DFT results

Formula & Space group & System & Functional & Result \\
\hline
CdMnTeO$_{6}$ & P312, trigonal & (0001) slab & the study of adsorption in HSE06 (starting from r2SCAN's structures) & adsorption energy E$_{ads}$ of H$_{2}$O calculated with the HSE06 hybrid functional -0.98 eV; adsorption energy E$_{ads}$ of NH$_{3}$ calculated with the HSE06 hybrid functional -1.19 eV; H$_{2}$O adsorption energy minus NH$_{3}$ adsorption energy with the HSE06 hybrid functional 0.20 eV \\
Os$_{2}$TaIn & Fm$\bar{3}$m, cubic & (110) slab & r²SCAN & vacuum work function 4.59 eV \\
zirconium cobalt hydride & Cmcm, orthorhombic & - & r²SCAN & volume 8.0 Å^3/atom \\
CuAl$_{2}$VN$_{4}$ & I$\bar{4}$, tetragonal & - & r²SCAN & ρ$_{calc}$ 4.38 g/cm3; cohesive energy of the solid 5.38 eV/atom \\
BiSb$_{2}$AsO$_{6}$ & P$\bar{1}$, triclinic & - & r²SCAN & modulus of rigidity 18 GPa; Young's modulus 44 GPa \\
NaCdInI$_{2}$Br$_{2}$ & Pnma, orthorhombic & - & derived from HSE06, and from the study of doping limits (r2SCAN, against HSE06's band edges) & energy difference between the n-type and p-type doping limits 0.67 eV \\
YCo & Pnma, orthorhombic & - & r²SCAN & modulus of rigidity 28 GPa; Young's modulus 73 GPa \\
HfTi$_{3}$O$_{8}$ & P$\bar{1}$, triclinic & - & HSE06 & calculated bandgap energy 4.76 eV \\
Sr$_{4}$Au$_{7}$ & R$\bar{3}$m, rhombohedral & - & r2SCAN+rVV10 & modulus of rigidity 18 GPa; Young's modulus 50 GPa \\
LaNiPb$_{3}$ & Cmmm, orthorhombic & - & r²SCAN & magnetic moment 0.00 μB per atom \\
FeGe & Immm & - & r²SCAN & modulus of rigidity 83 GPa; Young's modulus 203 GPa \\
Na$_{6}$O(SO$_{4}$)$_{2}$ & Fm$\bar{3}$m, cubic & - & r2SCAN+rVV10 & modulus of rigidity 25 GPa; Young's modulus 64 GPa \\